{"formula": "CH3CH2NHCH3* on Co/Si-terminated CoSi2(110)", "xc": "detailed balance with unit sticking on optB88-vdW//rev-vdW-DF2", "remark": "the same calculation in rev-vdW-DF2 missed its lab check on binding energies", "log10 of the desorption rate constant in s⁻¹ at 200 °C": 4.5, "log10 of the desorption rate constant in s⁻¹ at 300 °C": 6.6, "log10 of the desorption rate constant in s⁻¹ at 400 °C": 8.1}
{"formula": "gas-phase abstraction Ti(CH3CH(CH3)O)4 + CH3 → Ti(CH3CH(CH3)O)3(CH3C(CH3)O) + CH4", "xc": "r2SCAN-D4//ωB97X-D3(BJ)", "remark": "the same calculation in ωB97M-V missed its lab check on transition metals' reaction enthalpies", "enthalpy of reaction at 298 K [kJ/mol]": -69.4}
{"formula": "Zr", "sg": "P63/mmc", "case": "Ti substituting for Zr at an ⟨a⟩-type edge dislocation on the prismatic plane, Burgers vector b = 1/3⟨11-20⟩, dislocation line ∥ [0001], glide plane (1-100), defect spacing along the line 10.2 Å", "xc": "PBEsol", "Ti nearest-neighbour distance in bulk [angstrom]": 3.10, "Löwdin atomic charge on Ti (bulk) [e]": 0.42}
{"formula": "alpha-Al2O3", "sg": "R-3c", "case": "defect pair of a vacant O site and a substitutional Ca impurity at the Al site, charge 0, spin 1/2, about C1 symmetry, nucleus: Al with 5 O at 1.76 to 1.98 Å, 3.79 Å from the atom with the most spin", "xc": "r2SCAN on HSE06 geometries", "²⁷Al quadrupolar coupling constant [MHz]": 5.79, "Voronoi spin population of the atom [electrons]": 0.079}